clean AlN(101̄0) surface, surface Al atom (bonded to 3 N, and to C of the adsorbate; level with the adsorbate-free surface's top heavy atom; one of 2 alike) beside adsorbed RuCp2 (with a ligand detached from its metal), coverage = 1.08/nm2
functional: r2SCAN on r2SCAN+rVV10 geometries
remark: partly dissociated, with a bond stretched by over 18%
Bader atomic charge q(Al) in the electronic ground state: 2.37 e
Q_Bader of Al (final state, incl. core-hole charge): 2.49 e

pristine am-Al₂O₃ surface, surface Al atom (bonded to 3 O, and to Cl of the adsorbate; 0.1 Å below the adsorbate-free surface's top heavy atom) beside intact adsorbed TiCl4, coverage = 0.90/nm2
functional: r2SCAN on r2SCAN+rVV10 geometries
remark: one small patch, and a learned potential made the glass; at best metastable, as a reacted form is lower
Bader atomic charge q(Al) in the electronic ground state: 2.46 e
Q_Bader of Al (final state, incl. core-hole charge): 2.87 e